Computed values

Calculations on hexagonal SrRhAs [#194] with r2SCAN+SOC (remark: doubtful: it includes the strain energy of another functional's geometry) yield a formation energy per atom of -0.93 eV/atom.
With r2SCAN+rVV10, we obtain for Cd3Zn2Te5 [Cm] (remark: doubtful: it includes the strain energy of another functional's geometry) a formation energy per atom of -0.51 eV/atom.